Calculated properties

wurtzite gallium(III) nitride (No. 186), complex formed by Fe incorporated on the Ga sublattice and Be incorporated on the Ga sublattice, charge -1, spin 5/2, about C1 symmetry, nucleus: Ga with 4 N at 1.94 to 1.96 Å, 3.21 Å from the atom with the most spin, mean of 2 alike by DD-PBE0 on HSE06 geometries => ⁶⁹Ga nuclear quadrupole coupling eQV_zz/h 2.50 MHz, spin-up minus spin-down electron count in the atom's Voronoi cell 0.009 electrons